[r2SCAN] Al12V (space group Im-3): D_calc = 2.92 g/cm^3, E_compound − E_competing phases = 35 meV per atom, cohesion energy = 3.74 eV/atom, electronic density of states at the Fermi level N(EF) = 0.43 per eV per atom
[r2SCAN] TaTi2C3 (space group Pnma): D_calc = 8.25 g/cm^3, E_compound − E_competing phases = -2 meV per atom, cohesion energy = 7.64 eV/atom, electronic density of states at the Fermi level N(EF) = 0.25 per eV per atom
[r2SCAN+U] Cu6GdLiO8 (space group P2/m): D_calc = 6.67 g/cm^3, E_compound − E_competing phases = 54 meV per atom
[r2SCAN] BiNdO3 (space group R3c): D_calc = 7.90 g/cm^3, E_compound − E_competing phases = 90 meV per atom